Calculated properties

| formula | space group | theory | nearest neighbours (O–H) [Å] | nearest neighbours (N–H) [Å] | nearest neighbours (C–H) [Å] | nearest neighbours (C–O) [Å] | nearest neighbours (C–N) [Å] | nearest neighbours (C–S) [Å] |
|---|---|---|---|---|---|---|---|---|
| triclinic C8H16BaN4O9S2 | P-1 | r²SCAN+rVV10 | 0.97 | 1.03 | 1.08 | 1.26 | 1.35 | 1.67 |